{"formula": "alpha-LiGaO2", "xc": "GGA-PBEsol", "remark": "doubtful", "direction-averaged hole mass mh (harmonic mean) [m0]": 1.510}
{"formula": "InScO3", "sg": "P3m1, no. 156", "case": "fixed LuScO3 cell", "xc": "WC", "direction-averaged hole mass mh (harmonic mean) [m0]": 1.192}
{"formula": "Cs3LiGe4", "sg": "Pnma, no. 62", "xc": "GGA-PBEsol", "direction-averaged hole mass mh (harmonic mean) [m0]": 0.785}
{"formula": "BeZn2SSe2", "sg": "P3m1", "xc": "r2SCAN+D3(BJ)", "direction-averaged hole mass mh (harmonic mean) [m0]": 0.359}
{"formula": "RbNiP3O9", "sg": "R3, no. 146", "xc": "optB86b-vdW+U", "remark": "doubtful", "direction-averaged hole mass mh (harmonic mean) [m0]": 6.957}
{"formula": "In2Ga2N3F3", "sg": "R3", "xc": "GGA-PBE", "remark": "doubtful", "direction-averaged hole mass mh (harmonic mean) [m0]": 0.515}
{"formula": "In2ScAlN4", "sg": "Pm, no. 6", "case": "fixed In2GaAlN4 cell", "xc": "DFT-LDA", "remark": "doubtful", "direction-averaged hole mass mh (harmonic mean) [m0]": 0.487}
{"formula": "MgInAlO4", "sg": "R3m", "case": "at 6 GPa", "xc": "GGA-PBEsol", "direction-averaged hole mass mh (harmonic mean) [m0]": 2.422}
{"formula": "HfZrTi2O8", "sg": "Pm, no. 6", "case": "uniaxial [001] strain of +1%", "xc": "RPBE", "remark": "doubtful", "direction-averaged hole mass mh (harmonic mean) [m0]": 2.774}
{"formula": "PbSi3C4", "sg": "P3m1, no. 156", "xc": "TASK", "direction-averaged hole mass mh (harmonic mean) [m0]": 0.551}
{"formula": "InBiSb4Se6Te3", "case": "ultrathin sheet, ε_biax = +1.2% in plane", "xc": "r2SCAN+D4", "direction-averaged hole mass mh (harmonic mean) [m0]": 0.576}
{"formula": "PbZnS2", "sg": "Cm, no. 8", "case": "biaxial ε∥ = +1.5%, (010) plane", "xc": "DFT-LDA", "direction-averaged hole mass mh (harmonic mean) [m0]": 0.499}
{"formula": "LaYGa2O6", "sg": "R32, no. 155", "case": "under 5 GPa pressure", "xc": "GGA-PBEsol", "remark": "doubtful", "direction-averaged hole mass mh (harmonic mean) [m0]": 1.655}
{"formula": "orthorhombic tridymite (SiO2)", "sg": "C2221, no. 20", "case": "(001) in-plane biaxial strain of +2%, no out-of-plane cell relaxation", "xc": "GGA-PBE", "remark": "doubtful", "direction-averaged hole mass mh (harmonic mean) [m0]": 2.670}
{"formula": "CsLiSO", "sg": "P3m1, no. 156", "xc": "GGA-PBE", "direction-averaged hole mass mh (harmonic mean) [m0]": 5.475}
{"formula": "rosiaite-type PbSb2O6", "xc": "GGA-PBEsol", "direction-averaged hole mass mh (harmonic mean) [m0]": 0.674}